First-principles data

## amorphous In-Ga-O with In:Ga = 1:1, In atom (with a share of the trapped electrons; neighbours O at 2.15, 2.15, 2.16 and 2.32 Å; nearest metal Ga at 2.96 Å; 1.74 Å from the defect) at an O vacancy (charge 0; the missing O was bonded to 3 In and 1 Ga; nearest metals In at 1.7 Å, Ga at 1.8 Å, In at 2.2 Å, In at 2.6 Å and Ga at 3.0 Å)
LAK ΔSCF on r2SCAN geometries results
remark: not checked against measurements; a learned potential made the glass
ΔBE(In 3d) relative to the In mean in the defect-free film: -0.82 eV

## amorphous In-Zn oxide (In:Zn = 2:1), In atom (neighbours O at 2.12, 2.13, 2.20, 2.22, 2.25 and 2.42 Å; nearest metal In at 3.25 Å), defect-free, quenched sample 8
LAK ΔSCF on r2SCAN geometries results
remark: not checked against measurements; a learned potential made the glass
ΔBE(In 3d) relative to the In mean in the defect-free film: 0.09 eV

## amorphous In-Zn-O with In:Zn = 1:2, In atom (with a share of the trapped electrons; neighbours O at 2.06, 2.07, 2.23 and 2.27 Å; nearest metal In at 2.66 Å; 2.91 Å from the defect) at interstitial H (charge -1; as a hydroxyl; nearest metals Zn at 2.4 Å, Zn at 2.5 Å, In at 2.9 Å, Zn at 3.0 Å and In at 3.1 Å)
r2SCAN ΔSCF results
remark: not checked against measurements; a learned potential made the glass; it may ionize in a larger cell; metals trap two of the electrons, and in HSE06 such forms are almost never as stable as charge +1; includes a lasting rearrangement of the glass; without the cell's charged background, about 0.2 eV higher per unit of positive charge
ΔBE(In 3d) relative to the In mean in the defect-free film: -0.39 eV

## amorphous phase of In-Ga-Zn-O with 2:1:3 cation stoichiometry, In atom (with a share of the trapped electrons; neighbours O at 2.16, 2.17 and 2.19 Å; nearest metal Zn at 2.62 Å; 4.66 Å from the defect) at interstitial H (charge -1; as a hydroxyl; nearest metals Zn at 2.1 Å, Zn at 2.3 Å, Zn at 2.4 Å, In at 2.5 Å and In at 2.7 Å)
HSE06 ΔSCF on r2SCAN geometries results
remark: not checked against measurements; a learned potential made the glass; the structure isn't a minimum in HSE06; metals trap two of the electrons, and in HSE06 such forms are almost never as stable as charge +1; includes a lasting rearrangement of the glass; without the cell's charged background, about 0.2 eV higher per unit of positive charge
ΔBE(In 3d) relative to the In mean in the defect-free film: -0.22 eV

## amorphous HfO<sub>2</sub> film on amorphous In<sub>3</sub>GaZn<sub>2</sub>O<sub>8</sub>, In atom (bonded to 6 O at 2.14 to 2.37 Å; 2.9 Å from the defect's centre; 2.0 Å into the amorphous In3GaZn2O8 from the interface) at an O vacancy with added H (charge +3; 1.1 Å into the amorphous In3GaZn2O8 from the interface) in a stack
HSE06 ΔSCF results
remark: atoms' shifts narrowly missed their lab check; one small model of the interface; includes a wider rearrangement of the stack; atoms move off their sites; the passivant doesn't stay bonded at the defect
indium 3d binding energy minus its average over the interior of the amorphous In<sub>3</sub>GaZn<sub>2</sub>O<sub>8</sub> lacking the defect: 0.89 eV

## melt-quenched amorphous InGaZnO<sub>4</sub> (quench rate 3 K/ps), In atom (neighbours O at 2.01, 2.02, 2.12, 2.33 and 2.43 Å; nearest metal In at 3.14 Å; 3.89 Å from the defect) at interstitial H (charge +1; as a hydroxyl; nearest metals Ga at 2.3 Å, Ga at 2.6 Å, In at 2.8 Å, Zn at 2.9 Å and In at 3.0 Å)
r2SCAN ΔSCF results
remark: not checked against measurements; a learned potential made the glass; includes a lasting rearrangement of the glass; without the cell's charged background, about 0.2 eV higher per unit of positive charge
ΔBE(In 3d) relative to the In mean in the defect-free film: -0.05 eV

## amorphous In-Ga-O with In:Ga = 3:1, In atom (neighbours O at 2.10, 2.13, 2.14, 2.22 and 2.24 Å; H at 1.97 Å; nearest metal In at 3.15 Å; 1.97 Å from the defect) at an O vacancy holding one H (charge +1; as H on metal; the missing O was bonded to 3 In; nearest metals In at 2.2 Å, In at 2.5 Å, In at 2.6 Å, In at 2.8 Å and Ga at 3.0 Å)
HSE06 ΔSCF on r2SCAN geometries results
remark: not checked against measurements; a learned potential made the glass; without the cell's charged background, about 0.2 eV higher per unit of positive charge
ΔBE(In 3d) relative to the In mean in the defect-free film: -0.16 eV

## amorphous phase of In-Ga-Zn-O with 4:1:1 cation stoichiometry, In atom (neighbours O at 2.09, 2.10, 2.20 and 2.25 Å; H at 1.75 Å; nearest metal In at 3.18 Å; 1.75 Å from the defect) at an O vacancy holding one H (charge -1; as H on metal; the missing O was bonded to 4 In; nearest metals In at 1.6 Å, In at 2.0 Å, In at 2.3 Å, In at 2.7 Å and In at 3.8 Å)
LAK ΔSCF on r2SCAN geometries results
remark: not checked against measurements; a learned potential made the glass; it may ionize in a larger cell; metals trap two of the electrons, and in HSE06 such forms are almost never as stable as charge +1; without the cell's charged background, about 0.2 eV higher per unit of positive charge
ΔBE(In 3d) relative to the In mean in the defect-free film: 0.00 eV

## amorphous In-Zn oxide (In:Zn = 5:1), In atom (neighbours O at 2.09, 2.14, 2.19 and 2.30 Å; H at 1.75 Å; nearest metal Zn at 3.22 Å; 1.75 Å from the defect) at an O vacancy holding two H (charge 0; as two H on metals; the missing O was bonded to 3 In; nearest metals In at 2.0 Å, In at 2.3 Å, In at 2.5 Å, Zn at 2.9 Å and In at 3.4 Å)
HSE06 ΔSCF on r2SCAN geometries results
remark: not checked against measurements; a learned potential made the glass
ΔBE(In 3d) relative to the In mean in the defect-free film: 0.14 eV

## amorphous phase of In-Ga-Zn-O with 3:1:1 cation stoichiometry, In atom (with a share of the trapped electrons; neighbours O at 2.03, 2.10 and 2.21 Å; nearest metal In at 2.71 Å; 3.85 Å from the defect) at interstitial H (charge -1; as a hydroxyl; nearest metals Zn at 2.4 Å, Zn at 2.7 Å, In at 2.7 Å, In at 2.9 Å and In at 2.9 Å)
r2SCAN ΔSCF results
remark: not checked against measurements; a learned potential made the glass; metals trap two of the electrons, and in HSE06 such forms are almost never as stable as charge +1; includes a lasting rearrangement of the glass; without the cell's charged background, about 0.2 eV higher per unit of positive charge
ΔBE(In 3d) relative to the In mean in the defect-free film: -0.27 eV

## non-crystalline In<sub>2</sub>O<sub>3</sub>, In atom (with a share of the trapped electrons; neighbours O at 2.13, 2.23, 2.27 and 2.31 Å; nearest metal In at 2.85 Å; 1.89 Å from the defect) at an O vacancy holding one H (charge -1; as H on metal; the missing O was bonded to 3 In; nearest metals In at 1.7 Å, In at 1.9 Å, In at 2.2 Å, In at 3.3 Å and In at 3.7 Å)
LAK ΔSCF on r2SCAN geometries results
remark: not checked against measurements; a learned potential made the glass; the structure isn't a minimum in HSE06; it may ionize in a larger cell; metals trap two of the electrons, and in HSE06 such forms are almost never as stable as charge +1; without the cell's charged background, about 0.2 eV higher per unit of positive charge
ΔBE(In 3d) relative to the In mean in the defect-free film: -0.15 eV

## amorphous phase of In-Ga-Zn-O with 3:1:2 cation stoichiometry, In atom (with a share of the trapped electrons; neighbours O at 2.23, 2.25, 2.28 and 2.30 Å; nearest metal Zn at 3.10 Å; 1.66 Å from the defect) at an O vacancy with one H 3.3 Å away (charge -1; as H on metal; the missing O was bonded to 3 In and 1 Zn; the metals nearest to the vacant site are In at 1.7 Å, In at 2.1 Å, In at 2.5 Å, In at 2.7 Å and Zn at 3.7 Å)
r2SCAN ΔSCF results
remark: not checked against measurements; a learned potential made the glass; it may ionize in a larger cell; metals trap two of the electrons, and in HSE06 such forms are almost never as stable as charge +1; without the cell's charged background, about 0.2 eV higher per unit of positive charge
ΔBE(In 3d) relative to the In mean in the defect-free film: -0.45 eV

## amorphous phase of In-Ga-Zn-O with 5:1:3 cation stoichiometry, In atom (neighbours O at 2.07, 2.09, 2.14 and 2.24 Å; H at 1.80 Å; nearest metal Zn at 2.92 Å; 1.8 Å from the defect) at interstitial H (charge -1; as H on metal; nearest metals In at 1.8 Å, In at 1.9 Å, Zn at 2.8 Å, Ga at 2.9 Å and Zn at 3.2 Å)
r2SCAN ΔSCF results
remark: not checked against measurements; a learned potential made the glass; usually not the lowest form at this charge; without the cell's charged background, about 0.2 eV higher per unit of positive charge
ΔBE(In 3d) relative to the In mean in the defect-free film: -0.10 eV

## amorphous In-Ga-Zn oxide (In:Ga:Zn = 2:3:1), In atom (with a share of the trapped electrons; neighbours O at 2.17, 2.18, 2.19 and 2.20 Å; nearest metal Ga at 2.63 Å; 1.56 Å from the defect) at an O vacancy (charge 0; the missing O was bonded to 1 In, 2 Ga and 1 Zn; nearest metals In at 1.6 Å, Ga at 1.7 Å, Ga at 2.3 Å, Zn at 2.8 Å and Ga at 3.4 Å)
HSE06 ΔSCF on r2SCAN geometries results
remark: not checked against measurements; a learned potential made the glass
ΔBE(In 3d) relative to the In mean in the defect-free film: -0.45 eV

## amorphous phase of In-Ga-Zn-O with 3:2:1 cation stoichiometry, In atom (with a share of the trapped electrons; neighbours O at 2.16, 2.16, 2.20 and 2.29 Å; nearest metal Ga at 2.91 Å; 1.46 Å from the defect) at an O vacancy (charge 0; the missing O was bonded to 2 In and 1 Ga; nearest metals In at 1.5 Å, In at 1.8 Å, Ga at 2.2 Å, In at 3.6 Å and Ga at 3.7 Å)
HSE06 ΔSCF on r2SCAN geometries results
remark: not checked against measurements; a learned potential made the glass; the structure isn't a minimum in HSE06
ΔBE(In 3d) relative to the In mean in the defect-free film: -0.31 eV

## amorphous In-Ga oxide (In:Ga = 2:1), In atom (neighbours O at 2.11, 2.13, 2.15, 2.24, 2.25 and 2.39 Å; nearest metal In at 3.35 Å; 3.11 Å from the defect) at interstitial H (charge +1; as a hydroxyl; nearest metals Ga at 2.4 Å, In at 2.6 Å, Ga at 2.9 Å, In at 2.9 Å and In at 3.1 Å)
HSE06 ΔSCF on r2SCAN geometries results
remark: not checked against measurements; a learned potential made the glass; without the cell's charged background, about 0.2 eV higher per unit of positive charge
ΔBE(In 3d) relative to the In mean in the defect-free film: 0.38 eV

## amorphous In-Ga-O with In:Ga = 1:2, In atom (with a share of the trapped electrons; neighbours O at 2.10, 2.10 and 2.17 Å; nearest metal Ga at 2.50 Å; 4.76 Å from the defect) at interstitial H (charge -1; as a hydroxyl; nearest metals Ga at 2.3 Å, Ga at 2.4 Å, Ga at 2.6 Å, Ga at 3.0 Å and In at 3.3 Å)
r2SCAN ΔSCF results
remark: not checked against measurements; a learned potential made the glass; metals trap two of the electrons, and in HSE06 such forms are almost never as stable as charge +1; without the cell's charged background, about 0.2 eV higher per unit of positive charge
ΔBE(In 3d) relative to the In mean in the defect-free film: -0.13 eV

## amorphous phase of In-Ga-Zn-O with 10:1:1 cation stoichiometry, In atom (neighbours O at 2.14, 2.25, 2.25, 2.41 and 2.57 Å; H at 1.75 Å; nearest metal Zn at 3.06 Å; 1.75 Å from the defect) at an O vacancy holding one H (charge -1; as H on metal; the missing O was bonded to 4 In; nearest metals In at 2.0 Å, In at 2.5 Å, In at 2.5 Å, Ga at 2.7 Å and In at 3.2 Å)
LAK ΔSCF on r2SCAN geometries results
remark: not checked against measurements; a learned potential made the glass; it may ionize in a larger cell; metals trap two of the electrons, and in HSE06 such forms are almost never as stable as charge +1; includes a lasting rearrangement of the glass; without the cell's charged background, about 0.2 eV higher per unit of positive charge
ΔBE(In 3d) relative to the In mean in the defect-free film: 0.13 eV